Q: What does r²SCAN ΔSCF give for an In atom (neighbours O at 2.11, 2.12, 2.18 and 2.47 Å; H at 1.76 Å; nearest metal Zn at 3.30 Å; 1.76 Å from the defect) at an O vacancy holding two H (charge 0; as two H on metals; the missing O was bonded to 1 In, 1 Ga and 2 Zn; nearest metals Ga at 1.9 Å, Zn at 2.2 Å, In at 2.4 Å, Zn at 2.5 Å and Ga at 3.5 Å) in InGaZnO4 (amorphous, quench rate = 3 K/ps) (remark: not checked against measurements; a learned potential made the glass)?
A: The core-level In 3d binding-energy shift (relative to its element's mean in the defect-free film) is -0.04 eV.